DFT results

Within DFT-r2SCAN, the (110) surface of In3Ga2Te5 (I4/mmm) (12.1 Å film) is found to have an E_surf of 0.19 J/m2.
the ordered Cd0.2Zn0.8S0.4Te0.6(0 1 0) surface (Cm) (film thickness 4.2 Å) was studied in DFT-PBEsol, where its E_surf equals 0.28 J/m2.
the TaW4Mo5(1 0 1) surface (P4/mmm) (film thickness 12.4 Å) was studied in DFT (LDA) (remark: doubtful: it includes the strain energy of another functional's geometry), where its E_surf equals 4.09 J/m2.
Within DFT-HSE06, the (100) surface of RbAuSeS2 (C2/c) (12.1 Å film) (remark: doubtful: the cells may differ in a second way, such as a distortion that only some of them made, so their differences needn't come from the stated change) is found to have an E_surf of 0.11 J/m2.
Within DFT-r2SCAN, the Rb2TeO2F4(1 1 0) surface (C2/m) (film thickness 20.7 Å) is found to have an E_surf of 0.21 J/m2.
Within PET-OMat-S (machine-learned potential), the K5AuCl4(0 1 0) surface (C2/m) (film thickness 8.9 Å) is found to have an E_surf of 0.22 J/m2.
Within BEEF-vdW, the Ba2Pt2In(0 1 0) surface (C2/c) (film thickness 12.4 Å) (remark: doubtful: it includes the strain energy of another functional's geometry) is found to have an E_surf of 0.78 J/m2.
Within PBEsol+D3(BJ), the Cs3F2Cl(10-10) surface (P-3m1) (film thickness 15.2 Å) (remark: doubtful: it includes the strain energy of another functional's geometry) is found to have an E_surf of 0.47 J/m2.
Within DFT-HSE06, the MnRhP(0 1 0) surface (Pnma) (film thickness 3.6 Å) (remark: doubtful: it includes the strain energy of another functional's geometry) is found to have an E_surf of 1.68 J/m2.
the InAl2Sb3(1 0 0) surface (C2) (film thickness 20.0 Å) was studied in DFT-HSE06, where its E_surf equals 0.53 J/m2.
the SrMg6La5(1 0 0) surface (Immm) (film thickness 8.3 Å) was studied in DFT-r2SCAN, where its E_surf equals 0.77 J/m2.
the FrLi2As(0 1 0) surface (Pmmn) (film thickness 7.0 Å) was studied in r2SCAN+D3(BJ)+SOC, where its E_surf equals 0.44 J/m2.
Within DFT-PBEsol, the Sc5PdGa4(1 0 1) surface (P4/mmm) (film thickness 13.0 Å) is found to have an E_surf of 1.63 J/m2.
The (100) surface of CeFe2P2 (I4/mmm) (5.7 Å film) was studied in DFT-PBEsol, where its E_surf equals 2.26 J/m2.
Within MEAM (force field), the Ni8Cu(1 1 0) surface (I4/mmm) (film thickness 20.8 Å) is found to have an E_surf of 1.92 J/m2.
Within DFT-HSE06, the (110) surface of Ta5Ru (P4/mmm) (6.8 Å film) (remark: doubtful: it includes the strain energy of another functional's geometry) is found to have an E_surf of 2.92 J/m2.